| Crystal | System | Functional | Remark | Result |
|---|---|---|---|---|
| isolated system of one neutral nitrogen atom and one neutral barium atom | lowest-energy electronic solution found, interaction potential in units of the bare nucleus–nucleus Coulomb energy | scalar-relativistic r2SCAN | not checked against measurements | screening function at an interatomic distance of 0.2 Å 0.254; screening function at an interatomic distance of 0.25 Å 0.196; screening function at an interatomic distance of 0.3 Å 0.155; screening function at an interatomic distance of 0.35 Å 0.126; screening function at an interatomic distance of 0.4 Å 0.103; screening function at an interatomic distance of 0.45 Å 0.0847 |
| single gas-phase pair of neutral Li atoms | lowest-energy electronic solution found, interaction potential in units of the bare nucleus–nucleus Coulomb energy | scalar-relativistic r2SCAN | not checked against measurements | screening function at an interatomic distance of 2 Å -0.00131; screening function at an interatomic distance of 2.2 Å -0.00789 |
| isolated system of one neutral cobalt atom and one neutral krypton atom | lowest-energy electronic solution found, interaction potential in units of the bare nucleus–nucleus Coulomb energy | scalar-relativistic r2SCAN | not checked against measurements | screening function at an interatomic distance of 0.25 Å 0.178; screening function at an interatomic distance of 0.3 Å 0.141; screening function at an interatomic distance of 0.35 Å 0.110; screening function at an interatomic distance of 0.4 Å 0.0858; screening function at an interatomic distance of 0.45 Å 0.0688; screening function at an interatomic distance of 0.5 Å 0.0561 |
| isolated system of one neutral neon atom and one neutral technetium atom | lowest-energy electronic solution found, interaction potential in units of the bare nucleus–nucleus Coulomb energy | scalar-relativistic r2SCAN | not checked against measurements; r2SCAN's free Tc atom has a configuration that isn't the lowest in CCSD(T) | screening function at an interatomic distance of 0.8 Å 0.0211; screening function at an interatomic distance of 0.9 Å 0.0152; screening function at an interatomic distance of 1 Å 0.0111; screening function at an interatomic distance of 1.1 Å 0.00813; screening function at an interatomic distance of 1.2 Å 0.00582; screening function at an interatomic distance of 1.3 Å 0.00409 |
| isolated system of one neutral sulfur atom and one neutral xenon atom | lowest-energy electronic solution found, interaction potential in units of the bare nucleus–nucleus Coulomb energy | scalar-relativistic r2SCAN | not checked against measurements | screening function at an interatomic distance of 0.25 Å 0.181; screening function at an interatomic distance of 0.3 Å 0.145; screening function at an interatomic distance of 0.35 Å 0.114; screening function at an interatomic distance of 0.4 Å 0.0917; screening function at an interatomic distance of 0.45 Å 0.0751; screening function at an interatomic distance of 0.5 Å 0.0627 |
| isolated system of one neutral gallium atom and one neutral bromine atom | lowest-energy electronic solution found, interaction potential in units of the bare nucleus–nucleus Coulomb energy | scalar-relativistic r2SCAN | not checked against measurements | screening function at an interatomic distance of 0.6 Å 0.0374; screening function at an interatomic distance of 0.7 Å 0.0248; screening function at an interatomic distance of 0.8 Å 0.0161; screening function at an interatomic distance of 0.9 Å 0.0108; screening function at an interatomic distance of 1 Å 0.00741; screening function at an interatomic distance of 1.1 Å 0.00518 |
| isolated system of one neutral zinc atom and one neutral arsenic atom | lowest-energy electronic solution found, interaction potential in units of the bare nucleus–nucleus Coulomb energy | scalar-relativistic r2SCAN | not checked against measurements | screening function at an interatomic distance of 0.25 Å 0.177; screening function at an interatomic distance of 0.3 Å 0.140; screening function at an interatomic distance of 0.35 Å 0.108; screening function at an interatomic distance of 0.4 Å 0.0843; screening function at an interatomic distance of 0.45 Å 0.0675; screening function at an interatomic distance of 0.5 Å 0.0549 |
| isolated system of one neutral helium atom and one neutral vanadium atom | lowest-energy electronic solution found, interaction potential in units of the bare nucleus–nucleus Coulomb energy | scalar-relativistic r2SCAN | not checked against measurements | screening function at an interatomic distance of 0.05 Å 0.702; screening function at an interatomic distance of 0.07 Å 0.624; screening function at an interatomic distance of 0.1 Å 0.530; screening function at an interatomic distance of 0.125 Å 0.468; screening function at an interatomic distance of 0.15 Å 0.418; screening function at an interatomic distance of 0.2 Å 0.340 |
| an isolated pair of neutral B and Ga atoms | lowest electronic state found, the interaction energy over the bare nuclei's repulsion | scalar-relativistic r2SCAN | not checked against measurements | screening function at an interatomic distance of 1.4 Å 0.00197; screening function at an interatomic distance of 1.5 Å 0.000614; screening function at an interatomic distance of 1.6 Å -0.000373; screening function at an interatomic distance of 1.8 Å -0.00153 |
| an isolated pair of neutral Ag and Os atoms | lowest electronic state found, the interaction energy over the bare nuclei's repulsion | scalar-relativistic r2SCAN | not checked against measurements | screening function at an interatomic distance of 0.4 Å 0.0620; screening function at an interatomic distance of 0.45 Å 0.0482; screening function at an interatomic distance of 0.5 Å 0.0381; screening function at an interatomic distance of 0.6 Å 0.0249; screening function at an interatomic distance of 0.7 Å 0.0166; screening function at an interatomic distance of 0.8 Å 0.0110 |
| isolated system of one neutral titanium atom and one neutral cesium atom | lowest-energy electronic solution found, interaction potential in units of the bare nucleus–nucleus Coulomb energy | scalar-relativistic r2SCAN | not checked against measurements | screening function at an interatomic distance of 0.3 Å 0.133; screening function at an interatomic distance of 0.35 Å 0.105; screening function at an interatomic distance of 0.4 Å 0.0845; screening function at an interatomic distance of 0.45 Å 0.0693; screening function at an interatomic distance of 0.5 Å 0.0565; screening function at an interatomic distance of 0.6 Å 0.0374 |
| isolated system of one neutral beryllium atom and one neutral osmium atom | lowest-energy electronic solution found, interaction potential in units of the bare nucleus–nucleus Coulomb energy | scalar-relativistic r2SCAN | not checked against measurements | screening function at an interatomic distance of 0.15 Å 0.304; screening function at an interatomic distance of 0.2 Å 0.224; screening function at an interatomic distance of 0.25 Å 0.170; screening function at an interatomic distance of 0.3 Å 0.134; screening function at an interatomic distance of 0.35 Å 0.106; screening function at an interatomic distance of 0.4 Å 0.0847 |
| an isolated pair of neutral Ti and W atoms | lowest electronic state found, the interaction energy over the bare nuclei's repulsion | scalar-relativistic r2SCAN | not checked against measurements | screening function at an interatomic distance of 0.7 Å 0.0191; screening function at an interatomic distance of 0.8 Å 0.0125; screening function at an interatomic distance of 0.9 Å 0.00814 |
| isolated system of one neutral iodine atom and one neutral tantalum atom | lowest-energy electronic solution found, interaction potential in units of the bare nucleus–nucleus Coulomb energy | scalar-relativistic r2SCAN | not checked against measurements; lacks spin-orbit coupling, which matters here | screening function at an interatomic distance of 1.1 Å 0.00391; screening function at an interatomic distance of 1.2 Å 0.00283; screening function at an interatomic distance of 1.3 Å 0.00207; screening function at an interatomic distance of 1.4 Å 0.00150; screening function at an interatomic distance of 1.5 Å 0.00107; screening function at an interatomic distance of 1.6 Å 0.000732 |
| an isolated pair of neutral C and Zr atoms | lowest electronic state found, the interaction energy over the bare nuclei's repulsion | scalar-relativistic r2SCAN | not checked against measurements | screening function at an interatomic distance of 0.125 Å 0.402; screening function at an interatomic distance of 0.15 Å 0.348; screening function at an interatomic distance of 0.2 Å 0.271; screening function at an interatomic distance of 0.25 Å 0.220; screening function at an interatomic distance of 0.3 Å 0.176; screening function at an interatomic distance of 0.35 Å 0.141 |
| isolated system of one neutral beryllium atom and one neutral tantalum atom | lowest-energy electronic solution found, interaction potential in units of the bare nucleus–nucleus Coulomb energy | scalar-relativistic r2SCAN | not checked against measurements; lacks spin-orbit coupling, which matters here | screening function at an interatomic distance of 0.7 Å 0.0261; screening function at an interatomic distance of 0.8 Å 0.0181; screening function at an interatomic distance of 0.9 Å 0.0125; screening function at an interatomic distance of 1 Å 0.00852; screening function at an interatomic distance of 1.1 Å 0.00587; screening function at an interatomic distance of 1.2 Å 0.00411 |
| isolated system of one neutral zinc atom and one neutral cadmium atom | lowest-energy electronic solution found, interaction potential in units of the bare nucleus–nucleus Coulomb energy | scalar-relativistic r2SCAN | not checked against measurements | screening function at an interatomic distance of 0.35 Å 0.101; screening function at an interatomic distance of 0.4 Å 0.0808; screening function at an interatomic distance of 0.45 Å 0.0657; screening function at an interatomic distance of 0.5 Å 0.0521; screening function at an interatomic distance of 0.6 Å 0.0331; screening function at an interatomic distance of 0.7 Å 0.0223 |
| an isolated pair of neutral Sb and Ba atoms | lowest electronic state found, the interaction energy over the bare nuclei's repulsion | scalar-relativistic r2SCAN | not checked against measurements | screening function at an interatomic distance of 0.8 Å 0.0153; screening function at an interatomic distance of 0.9 Å 0.0110; screening function at an interatomic distance of 1 Å 0.00794; screening function at an interatomic distance of 1.1 Å 0.00583; screening function at an interatomic distance of 1.2 Å 0.00437; screening function at an interatomic distance of 1.3 Å 0.00331 |
| isolated system of one neutral carbon atom and one neutral chromium atom | lowest-energy electronic solution found, interaction potential in units of the bare nucleus–nucleus Coulomb energy | scalar-relativistic r2SCAN | not checked against measurements | screening function at an interatomic distance of 0.8 Å 0.0211; screening function at an interatomic distance of 0.9 Å 0.0127; screening function at an interatomic distance of 1 Å 0.00729; screening function at an interatomic distance of 1.1 Å 0.00370; screening function at an interatomic distance of 1.2 Å 0.00127; screening function at an interatomic distance of 1.3 Å -0.000345 |
| isolated system of one neutral tin atom and one neutral antimony atom | lowest-energy electronic solution found, interaction potential in units of the bare nucleus–nucleus Coulomb energy | scalar-relativistic r2SCAN | not checked against measurements | screening function at an interatomic distance of 0.35 Å 0.0896; screening function at an interatomic distance of 0.4 Å 0.0714; screening function at an interatomic distance of 0.45 Å 0.0584; screening function at an interatomic distance of 0.5 Å 0.0482; screening function at an interatomic distance of 0.6 Å 0.0329; screening function at an interatomic distance of 0.7 Å 0.0224 |
| isolated system of one neutral magnesium atom and one neutral iridium atom | lowest-energy electronic solution found, interaction potential in units of the bare nucleus–nucleus Coulomb energy | scalar-relativistic r2SCAN | not checked against measurements; lacks spin-orbit coupling, which matters here | screening function at an interatomic distance of 0.9 Å 0.0114; screening function at an interatomic distance of 1 Å 0.00796; screening function at an interatomic distance of 1.1 Å 0.00552; screening function at an interatomic distance of 1.2 Å 0.00383; screening function at an interatomic distance of 1.3 Å 0.00266; screening function at an interatomic distance of 1.4 Å 0.00184 |
| an isolated pair of neutral Xe and Pb atoms | lowest electronic state found, the interaction energy over the bare nuclei's repulsion | scalar-relativistic r2SCAN | not checked against measurements; lacks spin-orbit coupling, which matters here | screening function at an interatomic distance of 2 Å 0.000314; screening function at an interatomic distance of 2.2 Å 0.000169; screening function at an interatomic distance of 2.4 Å 8.53e-05; screening function at an interatomic distance of 2.6 Å 3.82e-05; screening function at an interatomic distance of 2.8 Å 1.28e-05; screening function at an interatomic distance of 3 Å 8.38e-08 |
| isolated system of one neutral cobalt atom and one neutral lutetium atom | lowest-energy electronic solution found, interaction potential in units of the bare nucleus–nucleus Coulomb energy | scalar-relativistic r2SCAN | not checked against measurements; r2SCAN's free Co atom has a configuration that isn't the lowest in CCSD(T) | screening function at an interatomic distance of 1.6 Å 7.49e-05; screening function at an interatomic distance of 1.8 Å -0.000104; screening function at an interatomic distance of 2 Å -0.000157 |
| an isolated pair of neutral Li and Be atoms | lowest electronic state found, the interaction energy over the bare nuclei's repulsion | scalar-relativistic r2SCAN | not checked against measurements | screening function at an interatomic distance of 0.25 Å 0.378; screening function at an interatomic distance of 0.3 Å 0.321; screening function at an interatomic distance of 0.35 Å 0.271; screening function at an interatomic distance of 0.4 Å 0.228; screening function at an interatomic distance of 0.45 Å 0.191; screening function at an interatomic distance of 0.5 Å 0.161 |
| isolated system of one neutral oxygen atom and one neutral tungsten atom | lowest-energy electronic solution found, interaction potential in units of the bare nucleus–nucleus Coulomb energy | scalar-relativistic r2SCAN | not checked against measurements; lacks spin-orbit coupling, which matters here | screening function at an interatomic distance of 1.4 Å -0.000589; screening function at an interatomic distance of 1.5 Å -0.00103 |
| isolated system of one neutral technetium atom and one neutral platinum atom | lowest-energy electronic solution found, interaction potential in units of the bare nucleus–nucleus Coulomb energy | scalar-relativistic r2SCAN | not checked against measurements; r2SCAN's free Tc atom has a configuration that isn't the lowest in CCSD(T); lacks spin-orbit coupling, which matters here | screening function at an interatomic distance of 1.1 Å 0.00341; screening function at an interatomic distance of 1.2 Å 0.00227; screening function at an interatomic distance of 1.3 Å 0.00148; screening function at an interatomic distance of 1.4 Å 0.000940; screening function at an interatomic distance of 1.5 Å 0.000578; screening function at an interatomic distance of 1.6 Å 0.000337 |
| isolated system of one neutral cobalt atom and one neutral germanium atom | lowest-energy electronic solution found, interaction potential in units of the bare nucleus–nucleus Coulomb energy | scalar-relativistic r2SCAN | not checked against measurements; r2SCAN's free Co atom has a configuration that isn't the lowest in CCSD(T) | screening function at an interatomic distance of 1.5 Å 0.000732; screening function at an interatomic distance of 1.6 Å 0.000305; screening function at an interatomic distance of 1.8 Å -0.000194; screening function at an interatomic distance of 2 Å -0.000419 |
| isolated system of one neutral lithium atom and one neutral boron atom | lowest-energy electronic solution found, interaction potential in units of the bare nucleus–nucleus Coulomb energy | scalar-relativistic r2SCAN | not checked against measurements | screening function at an interatomic distance of 0.25 Å 0.354; screening function at an interatomic distance of 0.3 Å 0.293; screening function at an interatomic distance of 0.35 Å 0.242; screening function at an interatomic distance of 0.4 Å 0.199; screening function at an interatomic distance of 0.45 Å 0.165; screening function at an interatomic distance of 0.5 Å 0.137 |
| isolated system of one neutral lithium atom and one neutral technetium atom | lowest-energy electronic solution found, interaction potential in units of the bare nucleus–nucleus Coulomb energy | scalar-relativistic r2SCAN | not checked against measurements | screening function at an interatomic distance of 0.35 Å 0.150; screening function at an interatomic distance of 0.4 Å 0.122; screening function at an interatomic distance of 0.45 Å 0.0987; screening function at an interatomic distance of 0.5 Å 0.0805 |
| isolated system of one neutral lithium atom and one neutral gold atom | lowest-energy electronic solution found, interaction potential in units of the bare nucleus–nucleus Coulomb energy | scalar-relativistic r2SCAN | not checked against measurements | screening function at an interatomic distance of 0.4 Å 0.0874; screening function at an interatomic distance of 0.45 Å 0.0705; screening function at an interatomic distance of 0.5 Å 0.0573; screening function at an interatomic distance of 0.6 Å 0.0389; screening function at an interatomic distance of 0.7 Å 0.0271; screening function at an interatomic distance of 0.8 Å 0.0191 |
| isolated system of one neutral helium atom and one neutral antimony atom | lowest-energy electronic solution found, interaction potential in units of the bare nucleus–nucleus Coulomb energy | scalar-relativistic r2SCAN | not checked against measurements | screening function at an interatomic distance of 2.4 Å 0.000778; screening function at an interatomic distance of 2.6 Å 0.000483; screening function at an interatomic distance of 2.8 Å 0.000296; screening function at an interatomic distance of 3 Å 0.000181; screening function at an interatomic distance of 3.25 Å 9.64e-05 |
| an isolated pair of neutral Mg and La atoms | lowest electronic state found, the interaction energy over the bare nuclei's repulsion | scalar-relativistic r2SCAN | not checked against measurements | screening function at an interatomic distance of 0.25 Å 0.182; screening function at an interatomic distance of 0.3 Å 0.145; screening function at an interatomic distance of 0.35 Å 0.117; screening function at an interatomic distance of 0.4 Å 0.0934; screening function at an interatomic distance of 0.45 Å 0.0758; screening function at an interatomic distance of 0.5 Å 0.0625 |